formula, system, functional, remark, result
the reaction Ir(Me-amd)* + H* → Ir* + HMe-amd* on Si-terminated IrSi(011) (axes b < a < c), "HMe-amd: N,N'-dimethylacetamidine, Me-amd: N,N'-dimethylacetamidinate", harmonic transition-state theory on r2SCAN+rVV10//rev-vdW-DF2, "the same calculation in rev-vdW-DF2 missed its lab check on barriers; the saddle is only one stage's, and another may be higher; DFT didn't follow the whole path", base-10 logarithm of the per-site reverse rate constant in s⁻¹ at 300 °C and unit coverages 9.2
*CNH2 → *CNH + *H on C54-TiSi2(111) (Si-terminated), -, harmonic transition-state theory on r2SCAN+rVV10//rev-vdW-DF2, the same calculation in rev-vdW-DF2 missed its lab check on barriers; the surface itself rearranges, base-10 logarithm of the per-site reverse rate constant in s⁻¹ at 300 °C and unit coverages 5.0
bond-breaking step that turns adsorbed AlHI2 into adsorbed AlI2 plus hydrogen adatom on Al/Co-terminated CoAl(110), -, harmonic transition-state theory on RPBE//rev-vdW-DF2, "a bond is so stretched that an adsorbate may be little more than its pieces; only an estimate, as no saddle converged", base-10 logarithm of the per-site reverse rate constant in s⁻¹ at 300 °C and unit coverages 5.9
Al(Me-amd)(CH3)2(a) → Al(CH3)2(a) + Me-amd(a) over Al3Sc(111) with Al/Sc termination, "Me-amd: N,N'-dimethylacetamidinate", harmonic transition-state theory on RPBE//rev-vdW-DF2, -, base-10 logarithm of the per-site reverse rate constant in s⁻¹ at 300 °C and unit coverages 6.1; log10 of the reaction probability per gas-surface collision at 300 °C -17.2
elementary step Mo(NH)Br3* → MoNBr3* + H* on β-Mo2N(001) (Mo/N termination), -, harmonic transition-state theory on r2SCAN+rVV10//rev-vdW-DF2, the same calculation in rev-vdW-DF2 missed its lab check on barriers, base-10 logarithm of the per-site reverse rate constant in s⁻¹ at 300 °C and unit coverages 2.6
Ru(PF3)5* → Ru(PF3)4* + PF3* on Ru(0001) precovered with 7.5 O atoms/nm², lateral cell area: 1.59 nm², harmonic transition-state theory on optB88-vdW//rev-vdW-DF2, the same calculation in rev-vdW-DF2 missed its lab check on clean surfaces' barriers; an adsorbed state may be short-lived, base-10 logarithm of the per-site reverse rate constant in s⁻¹ at 300 °C and unit coverages -2.1
reaction HCl* → Cl* + H* on Al-terminated θ-CuAl2(001) precovered with 9.6 Cl per nm², lateral cell area: 1.46 nm², harmonic transition-state theory on rev-vdW-DF2, this method missed its lab check on clean surfaces' barriers; the surface itself rearranges; an adsorbed state may be short-lived; the layer has a lower arrangement that the search missed; may include a further rebuilding of the surface, base-10 logarithm of the per-site reverse rate constant in s⁻¹ at 300 °C and unit coverages -0.3
elementary step W(C2H5)F5* + H* → WF5* + C2H6* on W(110), -, harmonic transition-state theory on r2SCAN+rVV10//rev-vdW-DF2, "the same calculation in rev-vdW-DF2 missed its lab check on barriers; only an estimate, as no saddle converged; a reactant or product has no intact minimum", base-10 logarithm of the per-site reverse rate constant in s⁻¹ at 300 °C and unit coverages 0.6
the reaction Mo((CH3)3CN)* + O* → Mo(CH3C(CH2)(CH3)N)* + OH* on Mo(110), -, harmonic transition-state theory on optB88-vdW//rev-vdW-DF2, "the same calculation in rev-vdW-DF2 missed its lab check on barriers; the barrier may be far too high, as the path may not begin at the reactant's lowest pose", base-10 logarithm of the per-site reverse rate constant in s⁻¹ at 300 °C and unit coverages 5.3
elementary step SiCl3N(C(CH3)(NCH3))(CH3)* → SiCl3* + Me-amd* on CoSi(100) with mixed Co/Si termination, "Me-amd: N,N'-dimethylacetamidinate", harmonic transition-state theory on r2SCAN+rVV10//rev-vdW-DF2, the same calculation in rev-vdW-DF2 missed its lab check on barriers; DFT didn't follow the whole path; the slab's lower magnetic state isn't used, base-10 logarithm of the per-site reverse rate constant in s⁻¹ at 300 °C and unit coverages -4.8; log10 of the reaction probability per gas-surface collision at 300 °C 0.0
CH2C* → CH2* + C* on Si-terminated TaSi2(10-12), -, harmonic transition-state theory on RPBE//rev-vdW-DF2, the surface itself rearranges, base-10 logarithm of the per-site reverse rate constant in s⁻¹ at 300 °C and unit coverages 8.7
SiI3N(C(CH3)(NCH3))(CH3)_ad → SiI2N(C(CH3)(NCH3))(CH3)_ad + I_ad on CoSi2(111) (Si termination), -, harmonic transition-state theory on RPBE//rev-vdW-DF2, -, base-10 logarithm of the per-site reverse rate constant in s⁻¹ at 300 °C and unit coverages -5.1; log10 of the reaction probability per gas-surface collision at 300 °C -19.1
the reaction BO* → B* + O* on Si-terminated tetragonal WSi2(112), -, harmonic transition-state theory on optB88-vdW//rev-vdW-DF2, "the same calculation in rev-vdW-DF2 missed its lab check on barriers; an adsorbed atom has sunk below the surface; the surface itself rearranges; a lower path, on which other bonds change too, may exist; the barrier may be too low, as DFT didn't follow the whole path", base-10 logarithm of the per-site reverse rate constant in s⁻¹ at 300 °C and unit coverages 1.7
reaction Si2H6* → 2 SiH3* on Mo/Si-terminated tetragonal MoSi2(110), -, harmonic transition-state theory on r2SCAN+rVV10//rev-vdW-DF2, the same calculation in rev-vdW-DF2 missed its lab check on barriers; it probably has a faster way to split, base-10 logarithm of the per-site reverse rate constant in s⁻¹ at 300 °C and unit coverages 9.4; log10 of the reaction probability per gas-surface collision at 300 °C 0.0
the reaction Ti(N(CH3)2)2Cl2* + AlI3* → Ti(N(CH3)2)2Cl* + AlClI3* on Al-terminated γ-TiAl(110), -, harmonic transition-state theory on rev-vdW-DF2, "this method missed its lab check on barriers; a bond is so stretched that an adsorbate may be little more than its pieces; only an estimate, as no saddle converged; a reactant or product has no intact minimum", base-10 logarithm of the per-site reverse rate constant in s⁻¹ at 300 °C and unit coverages 1.0
reaction Rh(C2H4)2(acac)* + O* → Rh(C2H4)2* + CH3C(O)2CHC(CH3)O* on Rh(211), acac: acetylacetonate, harmonic transition-state theory on r2SCAN+rVV10//rev-vdW-DF2, "the same calculation in rev-vdW-DF2 missed its lab check on barriers; a pose with a barely broken bond is lower; only an estimate, as no saddle converged; the slab's lower magnetic state isn't used", base-10 logarithm of the per-site reverse rate constant in s⁻¹ at 300 °C and unit coverages 3.1